When corundum-type Mg₄Ta₂O₉ (space group P3̄c1) (P3̄c1 configuration, 67% heteroatomic pairs) is calculated with GGA-PBEsol, the relative energy taking the P3̄c1 atomic ordering with 50% unlike-species pairs as zero is 57.81 meV atom⁻¹.